Computed values

Task: estimate the r2SCAN result for vanadium at the Si position in sinoite (disilicon dinitride oxide) (net spin 0 μB at charge +1 and 1 μB at charge 0) (remark: such barriers missed their lab check, and real ones can be far lower).
Answer: classical barrier for hole capture at charge state 0 (configuration-coordinate diagram) 0.11 eV and Marcus barrier for valence-band hole capture by the 0 charge state 0.10 eV

Q: What does r2SCAN+rVV10//rev-vdW-DF2 give for the elementary step Al(CH$_3$)F* + * → AlF* + CH$_3$* on Al-terminated Ni$_2$Al$_3$(10$\bar{1}$1) (remark: the same calculation in rev-vdW-DF2 missed its lab check; the barrier may be too low, as DFT didn't follow the whole path)?
A: The reaction barrier measured from the adsorbed reactant is 0.52 eV.

Q: What does DD-PBE0 on HSE06 geometries give for Pt on Ga's site in zinc-blende GaAs in F-43m (charge +1, spin 1, about Cs symmetry, nucleus: As with 4 Ga at 2.45 to 2.46 Å, 6.16 Å from the atom with the most spin, mean of 2 alike) (remark: the ground state is unsure; sensitive to the k-mesh; rough, as it's sensitive to the k-mesh)?
A: The C$_Q$(⁷⁵As) is 9.47 MHz.

Task: estimate the r2SCAN + T-matrix result for P at an interstitial site in w-aluminum nitride (charge -1) (remark: not checked against measurements; the defect's scattering is probably a little low; a charged defect's resonance can depend on the cell's size).
Answer: lowest-lying phonon scattering resonance frequency, phase-shift derived, sharp or broad 2.7 THz

Q: What does r2SCAN on HSE06 geometries give for Mg at the Al position complexed with Zn at the Al position in alpha-alumina (charge 0, spin 1, about C1 symmetry, nucleus: O with 3 Al at 1.85 to 1.98 Å and 1 Zn at 1.93 Å, 2.89 Å from the atom with the most spin) (remark: in a test radical the isotropic part was over 25% off the all-electron value)?
A: The ¹⁷O A$_{iso}$ is -14.1 MHz and the anisotropic part b of the ¹⁷O hyperfine interaction (A∥ = a$_{iso}$ + 2b) is -13.3 MHz.

Q: What does r2SCAN-D4//ωB97X-D3(BJ) give for the gas-phase reaction between InCl$_3$ and GeH$_2$ yielding the insertion product In(GeH$_2$Cl)Cl$_2$?
A: The H(products) − H(reactants) at 298 K is -201.6 kJ mol⁻¹.

Q: What does LAK on r2SCAN geometries give for an In atom (bonded to 5 O at 2.08 to 2.19 Å) in amorphous In-Zn-O with In:Zn = 2:1 (defect-free, quenched sample 3) (remark: such values missed their lab check, which had only other elements; a learned potential made the glass)?
A: The ¹¹⁵In quadrupolar coupling constant C_Q is 127 MHz.

Q: What does PBEsol on HSE06 geometries give for Ta at the Hf position in ordered Hf$_{0.5}$Zr$_{0.5}$O$_2$ in #7 (polar orthorhombic phase, Hf and Zr in alternate (001) planes, charge 0, spin 1/2, about C1 symmetry, nucleus: Zr with 7 O at 2.04 to 2.26 Å, 3.46 Å from the atom with the most spin) (remark: not checked against measurements)?
A: The quadrupole interaction constant eQV_zz/h for zirconium-91 is 18.6 MHz.

Q: What does HSE06-D3(BJ)//r2SCAN+rVV10 give for the reaction Ge(hfac)2* + Hhfac(g) → Ge(hfac)3* + H* (on O) at a top Ge atom (originally bonded to 5 O) on clean GeO$_2$(110) (rutile) (1.43 nm² cell) (remark: not checked against measurements; a state may be metastable; crowded by its periodic images; sensitive to the slab's thickness)?
A: The energy change on ligand uptake is -0.88 eV.

Q: What does HSE06 on r2SCAN geometries give for an O atom (bonded to 2 Ga and 2 Zn; 2.90 Å from the defect) at interstitial H (charge +1; as a hydroxyl; nearest metals Ga at 2.4 Å, Zn at 2.5 Å, Zn at 2.5 Å, Ga at 2.6 Å and Ga at 2.8 Å) in amorphous Ga-Zn-O with Ga:Zn = 5:1 (remark: such values missed their lab check; a learned potential made the glass)?
A: The ¹⁷O C_Q is 3.86 MHz.

Task: estimate the harmonic transition-state theory on rev-vdW-DF2 result for the HCl* → Cl* + H* step on Al-terminated RuAl(100) carrying a preadsorbed chlorine density of 5.6 per nm² (1.07 nm² cell) (remark: this method missed its lab check on clean surfaces' barriers; the search may have missed a lower arrangement of the layer; any barrier to entering the layer is left out).
Answer: log₁₀ of the reaction probability per gas-surface collision at 300 °C, without blocking by the layer 0.0

Task: estimate the r2SCAN+rVV10 result for P on S's site in free-standing monolayer MoS2 (2H) under 2% biaxial tension.
Answer: equilibrium charge state at midgap -1 e

Q: What does rev-vdW-DF2 give for the reaction MoH2Cp2* → MoH2(Cp)* + (Cp)* on Mo(110) precovered with 1.7 (Cp) per nm² (1.75 nm² cell) (remark: this method missed its lab check on clean surfaces' barriers)?
A: The saddle-point energy with respect to the gaseous reactant is -3.86 eV.

Q: What does HSE06-D3(BJ) on r2SCAN+rVV10 geometries give for one Xe atom on freestanding graphene perforated by a six-carbon, single-hexagon pore (remark: r2SCAN+rVV10 missed its lab check on the few such cases measured; partly strain, at r2SCAN+rVV10's lattice constant)?
A: The energy at the top of the permeation barrier, measured from the gas-phase level is 0.32 eV and the ΔE‡ for passage through the sheet from the physisorption well is 0.56 eV.

Task: estimate the r2SCAN-D4/SMD//B3LYP-D4 result for the aqueous cleavage of the Si-Cl bond of Si(SiH3)3-Cl (a cluster model of silicon after a halogen's etch) by acid hydrolysis with H3O⁺ (no further explicit waters, etchant at 1 mol/L, direct path with no adduct) (remark: this method missed its lab check; with so few waters the separated reactants lie too high, so the etchant seems too reactive).
Answer: ΔG(separated reactants → reactant complex) at 25 °C 29.7 kJ mol⁻¹, relative free energy of the TS (Si-O formation, Si-Cl cleavage and H transfer, separated reactants = 0, 25 °C) 184.7 kJ mol⁻¹ and Gibbs free energy of the product complex relative to the separated reactants at 25 °C 72.0 kJ mol⁻¹

Q: What does ωB97M-V/SMD//B3LYP-D4 give for V-O bond breaking by acid hydrolysis (H$_3$O⁺, aqueous) in the VO(OH)$_2$-OVO(OH)$_2$ cluster model of V$_2$O$_5$ (3 further explicit waters, etchant at 1 mol/L, hydrolysis) (remark: this method missed its lab check; the change with temperature is unreliable; the metal has fewer neighbors than in many solids, so may react far more easily than its film; the metal may hold too few waters; ωB97M-V's barriers on metals are below measured ones; forms with a further bridge, which can be much lower, were left out)?
A: The common logarithm of the transition-state theory (TST) rate per bond per second in 1 molar etchant at 80 °C is 1.3 and the common logarithm of the transition-state theory (TST) rate per bond per second in 1 molar etchant at 160 °C is 1.4.